| Crystal | Space group | Theory | Frequency of the strongest IR mode [cm⁻¹] | Band strength A of the most intense IR absorption [km/mol] | Total intensity of the IR-active modes [km/mol] | Highest polar longitudinal optical phonon frequency [cm⁻¹] |
|---|---|---|---|---|---|---|
| Mg2O(SO4) | No. 12 | r2SCAN | 1230 | 896 | 4773 | 1313 |